Calculations on BeO₆PbSi₂ (space group No. 15) with DFT-r2SCAN yield a Si-site Vzz of -2.51 ×10²¹ V/m² and an asymmetry parameter η of the Si EFG tensor of 0.56.
Calculations on Br₆InRbV (space group No. 163) with r²SCAN+U+rVV10 yield a Rb-site Vzz of -2.86 ×10²¹ V/m², an asymmetry parameter η of the Rb EFG tensor of 0.00, a magnitude of the Rb quadrupole coupling constant of 9.25 MHz, a highest ν_NQR(Rb) of 4.62 MHz, an In-site Vzz of 0.46 ×10²¹ V/m² and an asymmetry parameter η of the In EFG tensor of 0.08.
Calculations on C₃H₇BaN₃O₃S₃ (space group No. 14) with r²SCAN+rVV10 yield a Ba-site Vzz of -3.25 ×10²¹ V/m², an asymmetry parameter η of the Ba EFG tensor of 0.93, a magnitude of the Ba quadrupole coupling constant of 18.5 MHz and a highest ν_NQR(Ba) of 10.5 MHz.
With r²SCAN+U, we obtain for Fe₂O₂₄P₆Ti₃V (space group No. 1) a V-site Vzz of 6.85 ×10²¹ V/m², an asymmetry parameter η of the V EFG tensor of 0.85, a magnitude of the V quadrupole coupling constant of 8.61 MHz and a highest ν_NQR(V) of 1.70 MHz.
Calculations on LuAuGe (space group P63mc) with DFT-r2SCAN yield a Lu-site Vzz of 0.45 ×10²¹ V/m², an asymmetry parameter η of the Lu EFG tensor of 0.00, a magnitude of the Lu quadrupole coupling constant of 38.0 MHz, a highest ν_NQR(Lu) of 8.14 MHz, a Ge-site Vzz of 4.87 ×10²¹ V/m² and an asymmetry parameter η of the Ge EFG tensor of 0.00.
Calculations on CsLiNpCl6 (space group P-31c) with r²SCAN+U yield a Cs-site Vzz of -5.80 ×10²¹ V/m², an asymmetry parameter η of the Cs EFG tensor of 0.00, a magnitude of the Cs quadrupole coupling constant of 0.481 MHz, a highest ν_NQR(Cs) of 0.103 MHz, a Li-site Vzz of -0.009 ×10²¹ V/m² and an asymmetry parameter η of the Li EFG tensor of 0.00.
With DFT-r2SCAN, we obtain for Ba₂InZn₃ (space group No. 69) an In-site Vzz of 4.34 ×10²¹ V/m², an asymmetry parameter η of the In EFG tensor of 0.44, a magnitude of the In quadrupole coupling constant of 81.0 MHz and a highest ν_NQR(In) of 13.3 MHz.
Calculations on C14H12ClNO2 (space group P-1) with r²SCAN+rVV10 yield a N-site Vzz of -7.58 ×10²¹ V/m², an asymmetry parameter η of the N EFG tensor of 0.24, a magnitude of the N quadrupole coupling constant of 3.75 MHz, a highest ν_NQR(N) of 3.03 MHz, a Cl-site Vzz of 34.6 ×10²¹ V/m² and an asymmetry parameter η of the Cl EFG tensor of 0.12.
With DFT-r2SCAN, we obtain for calcium thiosilicate (Ca₂SiS₄) (space group No. 62) a Si-site Vzz of -0.64 ×10²¹ V/m² and an asymmetry parameter η of the Si EFG tensor of 0.39.
Calculations on CoZn₃Zr₄ (space group No. 123) with DFT-r2SCAN yield a Co-site Vzz of -1.97 ×10²¹ V/m², an asymmetry parameter η of the Co EFG tensor of 0.00, a magnitude of the Co quadrupole coupling constant of 20.0 MHz and a highest ν_NQR(Co) of 4.29 MHz.
Calculations on Ba₃NaS₆Ta (space group No. 167) with r²SCAN+rVV10 yield a Na-site Vzz of -0.80 ×10²¹ V/m², an asymmetry parameter η of the Na EFG tensor of 0.00, a magnitude of the Na quadrupole coupling constant of 2.01 MHz, a highest ν_NQR(Na) of 1.01 MHz, a Ba-site Vzz of -7.38 ×10²¹ V/m² and an asymmetry parameter η of the Ba EFG tensor of 0.52.
Calculations on Cu₄RhZr₅ (space group No. 123) with DFT-r2SCAN yield a Rh-site Vzz of -3.60 ×10²¹ V/m² and an asymmetry parameter η of the Rh EFG tensor of 0.00.
Calculations on Lu₂O₅Ti (space group No. 62) with DFT-r2SCAN yield a Ti-site Vzz of -5.61 ×10²¹ V/m², an asymmetry parameter η of the Ti EFG tensor of 0.63, a magnitude of the Ti quadrupole coupling constant of 33.5 MHz and a highest ν_NQR(Ti) of 6.88 MHz.
Calculations on Ca₂H₆Pd (space group No. 139) with DFT-r2SCAN yield a Ca-site Vzz of 0.36 ×10²¹ V/m², an asymmetry parameter η of the Ca EFG tensor of 0.00, a magnitude of the Ca quadrupole coupling constant of 0.352 MHz, a highest ν_NQR(Ca) of 0.075 MHz, a Pd-site Vzz of -8.34 ×10²¹ V/m² and an asymmetry parameter η of the Pd EFG tensor of 0.00.
With DFT-r2SCAN, we obtain for AgAuLa (space group No. 71) a La-site Vzz of 4.26 ×10²¹ V/m², an asymmetry parameter η of the La EFG tensor of 0.03, a magnitude of the La quadrupole coupling constant of 21.2 MHz, a highest ν_NQR(La) of 4.55 MHz, an Ag-site Vzz of 13.1 ×10²¹ V/m² and an asymmetry parameter η of the Ag EFG tensor of 0.23.
With DFT-r2SCAN, we obtain for K₃O₈RuTl₃ (space group No. 12) a Ru-site Vzz of 6.24 ×10²¹ V/m², an asymmetry parameter η of the Ru EFG tensor of 0.77, a magnitude of the Ru quadrupole coupling constant of 69.4 MHz and a highest ν_NQR(Ru) of 19.1 MHz.
With r²SCAN+U, we obtain for CuCm2(SO4)2(TeO3)2 (space group P-1) a Cu-site Vzz of -18.1 ×10²¹ V/m², an asymmetry parameter η of the Cu EFG tensor of 0.31, a magnitude of the Cu quadrupole coupling constant of 96.4 MHz, a highest ν_NQR(Cu) of 49.0 MHz, a Te-site Vzz of -48.6 ×10²¹ V/m² and an asymmetry parameter η of the Te EFG tensor of 0.18.
Calculations on Au₂Ca₇Pd₂ (space group No. 44) with DFT-r2SCAN yield a Pd-site Vzz of -4.16 ×10²¹ V/m², an asymmetry parameter η of the Pd EFG tensor of 0.68, a magnitude of the Pd quadrupole coupling constant of 66.5 MHz and a highest ν_NQR(Pd) of 18.5 MHz.
With r²SCAN+U, we obtain for Mn₃O₄Rb₂ (space group No. 15) a Rb-site Vzz of -6.09 ×10²¹ V/m², an asymmetry parameter η of the Rb EFG tensor of 0.60, a magnitude of the Rb quadrupole coupling constant of 19.7 MHz and a highest ν_NQR(Rb) of 10.4 MHz.
Calculations on Ca₃CuSi₃ (space group No. 12) with DFT-r2SCAN yield a Cu-site Vzz of 3.49 ×10²¹ V/m², an asymmetry parameter η of the Cu EFG tensor of 0.08, a magnitude of the Cu quadrupole coupling constant of 18.5 MHz and a highest ν_NQR(Cu) of 9.28 MHz.
Calculations on Ba₃Cu₂P₄ (space group No. 12) with DFT-r2SCAN yield a Cu-site Vzz of 6.91 ×10²¹ V/m², an asymmetry parameter η of the Cu EFG tensor of 0.07, a magnitude of the Cu quadrupole coupling constant of 36.8 MHz and a highest ν_NQR(Cu) of 18.4 MHz.
Calculations on CsSnSbF6 (space group P3) with DFT-r2SCAN yield a Sb-site Vzz of -35.4 ×10²¹ V/m², an asymmetry parameter η of the Sb EFG tensor of 0.00, a magnitude of the Sb quadrupole coupling constant of 465 MHz and a highest ν_NQR(Sb) of 139 MHz.
With DFT-r2SCAN, we obtain for GaLa₂Zn₂ (space group No. 12) a Ga-site Vzz of 1.67 ×10²¹ V/m², an asymmetry parameter η of the Ga EFG tensor of 0.80, a magnitude of the Ga quadrupole coupling constant of 6.91 MHz and a highest ν_NQR(Ga) of 3.81 MHz.
Calculations on CrNi₉Sb₂ (space group No. 123) with DFT-r2SCAN yield a Cr-site Vzz of 1.08 ×10²¹ V/m², an asymmetry parameter η of the Cr EFG tensor of 0.00, a magnitude of the Cr quadrupole coupling constant of 3.91 MHz, a highest ν_NQR(Cr) of 1.95 MHz, a Sb-site Vzz of 1.28 ×10²¹ V/m² and an asymmetry parameter η of the Sb EFG tensor of 0.00.
Calculations on AcGaPd (space group No. 187) with DFT-r2SCAN yield a Ga-site Vzz of 8.70 ×10²¹ V/m², an asymmetry parameter η of the Ga EFG tensor of 0.00, a magnitude of the Ga quadrupole coupling constant of 36.0 MHz and a highest ν_NQR(Ga) of 18.0 MHz.
Calculations on La2CoGaO6 (space group R-3) with r²SCAN+U yield an O-site Vzz of 8.17 ×10²¹ V/m², an asymmetry parameter η of the O EFG tensor of 0.07, a magnitude of the O quadrupole coupling constant of 5.06 MHz and a highest ν_NQR(O) of 1.52 MHz.
Calculations on CoCuTe₄ (space group No. 12) with DFT-r2SCAN yield a Cu-site Vzz of -3.23 ×10²¹ V/m², an asymmetry parameter η of the Cu EFG tensor of 0.13, a magnitude of the Cu quadrupole coupling constant of 17.2 MHz, a highest ν_NQR(Cu) of 8.60 MHz, a Co-site Vzz of 0.96 ×10²¹ V/m² and an asymmetry parameter η of the Co EFG tensor of 0.31.
Calculations on I₄O₂Rb₂U (space group No. 12) with r²SCAN+rVV10 yield an O-site Vzz of -0.32 ×10²¹ V/m², an asymmetry parameter η of the O EFG tensor of 0.34, a magnitude of the O quadrupole coupling constant of 0.196 MHz, a highest ν_NQR(O) of 0.058 MHz, an I-site Vzz of -15.9 ×10²¹ V/m² and an asymmetry parameter η of the I EFG tensor of 0.97.
With DFT-r2SCAN, we obtain for Ir₃Pt₂Rh₂ (space group No. 65) a Rh-site Vzz of 2.07 ×10²¹ V/m² and an asymmetry parameter η of the Rh EFG tensor of 0.41.
With DFT-r2SCAN, we obtain for MnPdPtZn (space group No. 119) a Mn-site Vzz of -1.65 ×10²¹ V/m², an asymmetry parameter η of the Mn EFG tensor of 0.00, a magnitude of the Mn quadrupole coupling constant of 13.2 MHz, a highest ν_NQR(Mn) of 3.95 MHz, a Pd-site Vzz of 5.74 ×10²¹ V/m² and an asymmetry parameter η of the Pd EFG tensor of 0.00.
With DFT-r2SCAN, we obtain for PSc₂Si (space group No. 63) a Si-site Vzz of -3.27 ×10²¹ V/m², an asymmetry parameter η of the Si EFG tensor of 0.11, a P-site Vzz of -1.95 ×10²¹ V/m² and an asymmetry parameter η of the P EFG tensor of 0.12.
With DFT-r2SCAN, we obtain for FeGa₂MnRh₄ (space group No. 123) a Mn-site Vzz of -0.19 ×10²¹ V/m², an asymmetry parameter η of the Mn EFG tensor of 0.00, a magnitude of the Mn quadrupole coupling constant of 1.49 MHz, a highest ν_NQR(Mn) of 0.448 MHz, a Fe-site Vzz of 0.50 ×10²¹ V/m² and an asymmetry parameter η of the Fe EFG tensor of 0.00.